First-principles data

VPt4 intermetallic [I4/m, #87], (101) surface, film 9.8 angstroms in thickness
functional: vdW-DF-cx
electronic DOS in a window of about ±0.2 eV centered on the Fermi energy: 1.146 states/eV per atom